{"compound": "KGaTi2O6", "space_group": "Cmcm", "method": "DD-RSH-CAM", "computed DD-RSH-CAM band gap [eV]": 6.75}
{"compound": "Sr6PbZr(BO3)6", "space_group": "R-3", "method": "DD-RSH-CAM", "computed DD-RSH-CAM band gap [eV]": 6.64}
{"compound": "W3O8(SO4)", "space_group": "P21/c", "method": "DD-RSH-CAM", "computed DD-RSH-CAM band gap [eV]": 3.51}
{"compound": "InBH4", "space_group": "F-43m", "method": "DD-RSH-CAM", "computed DD-RSH-CAM band gap [eV]": 4.53}
{"compound": "K6MgTa2(PO4)6", "space_group": "P-3", "method": "DD-RSH-CAM", "computed DD-RSH-CAM band gap [eV]": 8.04}
{"compound": "Cs2Pb2O3", "space_group": "P-1", "method": "DD-RSH-CAM", "computed DD-RSH-CAM band gap [eV]": 4.56}
{"compound": "Li6TeS2", "space_group": "P-31m", "method": "DD-RSH-CAM", "computed DD-RSH-CAM band gap [eV]": 4.35}
{"compound": "BiScO4", "space_group": "P2/c", "method": "DD-RSH-CAM", "computed DD-RSH-CAM band gap [eV]": 3.49}